- LaNiBi2 intermetallic (P4/nmm), keeping the LaNiSb2 lattice: MS2 theoretical energy band gap 0.0 eV
- CdH12TeO9 (R3), pressure: 4.5 GPa: HSE06 theoretical energy band gap 5.9 eV
- DyPd2Pb (Fm-3m): HSE06 theoretical energy band gap 0.0 eV
- MgB4 (Pnma), -1.2% biaxial strain in the (100) plane: PBEsol theoretical energy band gap 0.4 eV
- Ta2TiSiC4 (P3m1), P3m1 order with 40% unlike pairs: v2-sregTM theoretical energy band gap 0.0 eV
- Mg3Cd3S4Se2 (P3m1): r2SCAN theoretical energy band gap 1.9 eV
- Zr2WTi2C5 (zirconium tungsten titanium carbide) (R3m), R3m-type order, 12% pairs of dissimilar atoms: PBEsol theoretical energy band gap 0.0 eV
- BaRuN3 (barium ruthenium nitride) (C2/m): AM05 theoretical energy band gap 0.2 eV
- CaCuOS (P63mc): LDA theoretical energy band gap 0.0 eV
- Ba2Cd2AsSbF2 (P4mm), on the lattice of Ba2Zn2AsSbF2: MGGAC theoretical energy band gap 1.5 eV
- Ga4C2SSe (I-4), on the lattice of Al4C2SSe: HSE06 theoretical energy band gap 2.2 eV
- V3WCN2 (Imm2), +2.4% biaxial strain in the (010) plane, other dimensions held: PBEsol theoretical energy band gap 0.0 eV